First-principles data

alpha-Al<sub>2</sub>O<sub>3</sub>, point defect As<sub>Al</sub>, charge -3, spin 1/2, about C1 symmetry, nucleus: O with 4 Al at 1.82 to 2.02 Å, 2.82 Å from the atom with the most spin | HSE06 (remark: this charge is never the stable one) | oxygen-17 hyperfine interaction tensor eigenvalue closest to zero -24.5 MHz | ¹⁷O A-tensor eigenvalue of intermediate magnitude -25.1 MHz | ¹⁷O principal hyperfine coupling constant (largest in magnitude) -40.0 MHz | core contribution to the ¹⁷O Fermi contact term 3.27 MHz
a-SiO<sub>2</sub> slab with 4.1 surface OH per nm², Hf(NO3)4 adsorbed on a full inhibitor layer of (dimethylamino)trimethylsilane (bound by SiMe3(NMe2) + H* → SiC3H9* + C2H7N; 2.8 per nm²), less one molecule per cell,, 1.45 nm² cell, gas at 10 Pa | transition-state theory on ωB97M-V//r2SCAN+rVV10 (remark: not checked against measurements; one patch of a glass that a learned potential made; the slab has a lower form; with estimated vibrations) | common logarithm of the fraction of sites occupied by the intact molecule at equilibrium at 250 °C, disregarding reactions -6.0
amorphous In-Ga-Zn oxide (In:Ga:Zn = 1:1:2), Zn atom (bonded to 4 O at 1.92 to 2.05 Å), defect-free, quenched sample 6 | LAK on r2SCAN geometries (remark: such values missed their lab check; a learned potential made the glass) | ⁶⁷Zn quadrupole coupling constant (C_Q) -21.7 MHz
InGaZnO4 [P2/m], Sn on In's site next to a vacancy of Ga, Ga and Zn ordered in rows, charge -2, on the In site with 6 O at 2.17 to 2.23 Å, atom: O with 1 Ga at 1.81 Å and 2 Zn at 1.89 to 2.00 Å, 2.2 Å from the defect | HSE06 ΔSCF on r2SCAN geometries (remark: such values missed their lab check) | oxygen 1s core-electron binding energy minus its value at the same site in the defect-free lattice -1.89 eV | O 1s binding energy minus its site-averaged value in the defect-free lattice -1.62 eV
non-crystalline HfSiO<sub>4</sub>, reaction Hf-O + H2 → Hf-H + H-O of one molecule with one Hf-O bond, at one 2.06 Å bond picked as typical, with the attacked Hf bonded to 6 O, and the leaving O to 3 Hf at angles of 111° and 115° to the bond, at the transition state | r2SCAN+rVV10 (remark: a learned potential made the glass; other bonds change too; the attacked bond doesn't fully break) | imaginary frequency ω<sub>i</sub> of the unstable mode in an otherwise rigid glass 381 cm^-1 | leaving-group distance d(Hf–O_lg) at the attacked Hf 2.21 angstrom | d(Hf–H) between the attacked atom and the attacking atom from the molecule 3.16 angstrom | interatomic distance between the reacting molecule's attacking H and the migrating H 1.57 angstrom | distance between the leaving O and the transferred H 1.01 angstrom
Si, point defect Rh<sub>Si</sub>, charge +1, no free-carrier scattering, 1e20 defects/cm³, 300 K, relaxation-time approximation | HSE06 (partly with r2SCAN force constants) + T-matrix and Boltzmann transport (remark: the same calculation in r2SCAN missed its lab check on dopants that give free carriers; from a small supercell, whose images affect the defect strongly) | frequency below which phonons carry 50% of the heat 1.5 THz | phonon mean free path (MFP) at which cumulative κ reaches 50% of the total 1100 nm
clean Mo(110) surface, surface Mo atom (bonded to 10 Mo, and to Mo and Cl of the adsorbate; level with the adsorbate-free surface's top heavy atom; one of 3 alike) beside the adsorbed product of the step MoCl4* → MoCl3* + Cl* (earlier: MoCl5 dissociates at its bond to Cl), coverage 0.89 per nm² | r2SCAN ΔSCF on r2SCAN+rVV10 geometries (remark: its lab check passed, but had no case like this; the product may have lower forms) | Fermi-referenced Mo 3d5/2 XPS binding energy calibrated to a single measured peak 227.76 eV | ΔBE(Mo 3d5/2) vs. the substrate peak -0.14 eV | initial-state part of BE(Mo 3d5/2) − BE(substrate Mo 3d5/2) -0.12 eV | final-state relaxation term in BE(Mo 3d5/2) − BE(substrate Mo 3d5/2) -0.02 eV
dissociation of an isolated HfH<sub>3</sub>Cl molecule into HfH<sub>3</sub> and Cl⁻ upon capture of a free electron | CCSD(T)//ωB97X-D3(BJ) (remark: not checked against measurements) | thermochemical threshold E<sub>th</sub>(0 K) 2.08 eV
ZnEt2 adsorbed on hydroxylated bixbyite Y2O3(111), with 3.1 bridging OH per nm², coverage 0.52 per nm², intact | rev-vdW-DF2//r2SCAN+rVV10 (remark: not checked against measurements) | adsorption energy (negative if bound) -1.04 eV
gas-phase electron-impact dissociative ionization e + CCl<sub>2</sub>Br<sub>2</sub> → CClBr<sub>2</sub>⁺ + Cl + 2e | ωB97M-V//ωB97X-D3(BJ) | thermochemical threshold E<sub>th</sub>(0 K) 10.78 eV
H<sub>2</sub> adspecies on the Si-terminated (011) surface of PtSi (cell axes b < a < c) | rev-vdW-DF2 | zero-point energy change on adsorption (ΔZPE) 0.03 eV | net atoms-in-molecules (AIM) charge of the adsorbate -0.01 e | Δφ on adsorption at 1.58 nm² per adsorbate -0.01 eV | largest harmonic frequency of the adsorbed species 4273 cm^-1
substitutional N at the O site in a-InGaZnO with In:Ga:Zn = 1:1:4, at an O site originally bonded to Zn at 1.87 Å, Zn at 1.92 Å, Zn at 1.93 Å, In at 2.24 Å | DD-PBE0 (remark: a learned potential made the glass; not checked against measurements, and a related check on crystals missed; a single hole may be bound too weakly; one site in one model) | effective correlation energy U_eff -0.06 eV